First-principles data

crystal & symmetry & case & theory & remark & result \\
\hline
Cd$_{5}$ZnO$_{6}$ & C2/m, No. 12 & silver interstitial defect (Ag$_{i}$) & the study of a defect (r²SCAN, against HSE06's band edges) & - & defect's formation energy in mid-gap, under the growth that favours it 2.58 eV; interstitial's formation energy in mid-gap, from its element 2.58 eV \\
Sc$_{2}$HfN$_{2}$ & R$\bar{3}$m, No. 166 & spin-paired calculation & r2SCAN & - & volume 14.2 Å³/atom \\
PdCu3Au4 & P4/mmm & (110) surface & r2SCAN & - & surface energy 1.30 J/m2 \\
Lu$_{7}$Ru$_{2}$Te$_{2}$ & Imm2, No. 44 & (031) slab & r2SCAN & - & surface energy 0.90 J/m2 \\
Bi$_{3}$SbSe$_{6}$ & R$\bar{3}$m, No. 166 & - & HSE06 & without spin-orbit coupling & theoretical band gap 0.61 eV \\
Sc$_{4}$SnTe$_{4}$ & C2/m, No. 12 & - & r²SCAN+rVV10 & - & energy of formation -1.27 eV/atom \\
Bi$_{3}$Al$_{5}$O$_{12}$ & Ia$\bar{3}$d, No. 230 & - & HSE06 & - & theoretical band gap 4.36 eV \\
PaPt2Al & P63/mmc & - & r2SCAN & - & shear modulus 60 GPa; Young's modulus 162 GPa \\